First-principles data

| Crystal | Symmetry | System | Method | Result |
|---|---|---|---|---|
| C14H8Fe2N6O4S4 | No. 2 | under 8 GPa | r2SCAN+SOC | net moment 0.05 μB per atom |
| K3In2Br5 | I4/mmm | - | hybrid DFT (HSE06) | calculated band gap 2.41 eV |
| Sr2MgSe3 (strontium magnesium selenide) | No. 164 | - | DFT (PBEsol) | lowest optical phonon at the zone centre (negative if imaginary) 76.88 cm⁻¹; mean electronic relative permittivity 5.948; long-wavelength refractive index (mean over directions) 2.439; birefringence (extraordinary less ordinary index) 0.013 |
| MgCd2ZnO4 (magnesium cadmium zinc oxide) | No. 25 | - | r2SCAN+D3(BJ) | mean electron mass 0.19 electron masses |